DFT results

| Formula | Case | Theory | Remark | Result |
|---|---|---|---|---|
| Ti(CH3CH(CH3)OH)(NH)* → Ti(NH)* + CH3CH(CH3)OH* on the N/Ti-terminated TiN(100) surface | - | optB88-vdW//rev-vdW-DF2 | this method puts whole depositions too far uphill | reaction energy at infinite separation of the adsorbed species 0.71 eV |
| reaction Ru(cymene)(tmm)* + O* → Ru(cymene)* + CH2C(CH2)CH2O* on Ru(0001) | cymene: p-cymene, tmm: trimethylenemethane | r²SCAN+rVV10//rev-vdW-DF2 | this method puts whole depositions too far uphill | reaction energy at infinite separation of the adsorbed species -1.83 eV |
| fragmentation of adsorbed SiIOCH(CH3)2 into CH3CH(CH3)O and SiI adspecies on Si-terminated TiSi2(111), Strukturbericht C54 | - | RPBE//rev-vdW-DF2 | not checked against measurements | reaction energy at infinite separation of the adsorbed species 0.38 eV |
| a-SiO2 with a surface OH coverage of 4.1 per nm² | reaction O-H* + WCl5 → O-WCl4* + HCl at a full inhibitor layer of (dimethylamino)trimethylsilane (bound by SiMe3(NMe2) + H* → SiC3H9* + C2H7N; 2.8 per nm²), less one molecule per cell,, supercell area of 1.45 nm² | rev-vdW-DF2//r²SCAN+rVV10 | not checked against measurements; one patch of a glass that a learned potential made; the slab has a lower form | energy change of reaction from isolated reactants to adsorbed products -0.27 eV; reaction energy to the fully separated products, referenced to the separated reactants 0.24 eV |